First-principles data

| Crystal | Space group | Method | Elastic constant (C11) [GPa] | Elastic constant (C12) [GPa] | Elastic constant (C13) [GPa] | Elastic constant (C33) [GPa] | Elastic constant (C44) [GPa] | Elastic constant (C14) [GPa] |
|---|---|---|---|---|---|---|---|---|
| Ba$_{2}$Mg$_{16}$Ag | #160 | DFT (r2SCAN) | 64.0 | 19.7 | 14.9 | 72.0 | 19.2 | -0.3 |